Computed values

With r2SCAN+rVV10 with HSE06 band edges, we obtain for AlInP₂(100) (P4̄m2) [zincblende (110)] with a CuAlSe₂(110) (I4̄2d) overlayer a valence offset (film less substrate) of -0.110 eV and a conduction offset (film less substrate) of 0.0132 eV. Calculations on YScO₃(001) (Pnma) with an InGaP₂(100) (P4̄m2) [zincblende (110)] overlayer with r2SCAN+rVV10 with HSE06 band edges yield a valence offset (film less substrate) of 2.38 eV and a conduction offset (film less substrate) of -2.14 eV. Calculations on LiCoO₂(0001) (R3̄m) with a LiF(100) (Fm3̄m) overlayer, fit 2 with r2SCAN+rVV10 with HSE06 band edges yield a valence offset (film less substrate) of -3.65 eV and a conduction offset (film less substrate) of 3.94 eV. In experiments on the interface of LiF with LiCoO2, the valence band offset is 4.5 eV (LiCoO2's edge is the higher, film). Calculations on La₂Si₂O₇(011) (P2₁/c) with a LaAlO₃(101̄4) (R3̄c) overlayer with r2SCAN+rVV10 with HSE06 band edges yield a valence offset (film less substrate) of -0.175 eV and a conduction offset (film less substrate) of -1.88 eV. Calculations on GeAsSe(001) (Pnna) with a LiOH(001) (P4/nmm) overlayer with r2SCAN+rVV10 with HSE06 band edges yield a valence offset (film less substrate) of -0.610 eV and a conduction offset (film less substrate) of 3.30 eV. Calculations on P-3m1 BaMg2Bi2(10-11) on P31c Si3N4(10-10) with r2SCAN+rVV10 with HSE06 band edges yield a valence offset (film less substrate) of 3.30 eV and a conduction offset (film less substrate) of -2.27 eV. Calculations on SnWO₄(010) (Pnna) with a CaCO₃(101̄1) (R3̄c) overlayer, fit 2 with r2SCAN+rVV10 with HSE06 band edges yield a valence offset (film less substrate) of -0.917 eV and a conduction offset (film less substrate) of 4.44 eV. Calculations on BiO₂(100) (C2/c) with a LiBr(110) (Fm3̄m) overlayer with r2SCAN+rVV10 with HSE06 band edges yield a valence offset (film less substrate) of -1.08 eV and a conduction offset (film less substrate) of 2.74 eV. With r2SCAN+rVV10 with HSE06 band edges, we obtain for LaYO₃(100) (Pnma) with a NaBr(110) (Fm3̄m) overlayer a valence offset (film less substrate) of -0.810 eV and a conduction offset (film less substrate) of -1.83 eV. With r2SCAN+rVV10 with HSE06 band edges, we obtain for MnF₂(110) (P4₂/mnm) with a CoF₂(110) (P4₂/mnm) overlayer a valence offset (film less substrate) of 0.0467 eV and a conduction offset (film less substrate) of 0.197 eV. With r2SCAN+rVV10 with HSE06 band edges, we obtain for GdTaO₄(001) (P2/c) with a Bi₂O₃(010) (P2₁/c) overlayer (remark: 4f levels left out) a valence offset (film less substrate) of 1.32 eV and a conduction offset (film less substrate) of -1.22 eV. Calculations on F-43m ZnTe(100) on I-42m Cu2CdSiTe4(001) with r2SCAN+rVV10 with HSE06 band edges yield a valence offset (film less substrate) of 0.335 eV and a conduction offset (film less substrate) of 1.23 eV. Calculations on GeSb₂Te₄(0001) (R3̄m) with an Al₂O₃(0001) (R3̄c) overlayer with r2SCAN+rVV10 with HSE06 band edges yield a valence offset (film less substrate) of -2.97 eV and a conduction offset (film less substrate) of 5.00 eV. With r2SCAN+rVV10 with HSE06 band edges, we obtain for SrNiF₆(112̄0) (R3̄m) with a BaNiF₆(112̄0) (R3̄m) overlayer a valence offset (film less substrate) of -0.170 eV and a conduction offset (film less substrate) of -0.0241 eV. With r2SCAN+rVV10 with HSE06 band edges, we obtain for Cu₂ZnGeTe₄(100) (I4̄) with a CdS(110) (F4̄3m) overlayer, fit 2 a valence offset (film less substrate) of -1.48 eV and a conduction offset (film less substrate) of 0.236 eV. Calculations on Ge(100) (Fd3̄m) with a SnF₄(001) (I4/mmm) overlayer with r2SCAN+rVV10 with HSE06 band edges yield a valence offset (film less substrate) of -6.03 eV and a conduction offset (film less substrate) of -1.15 eV.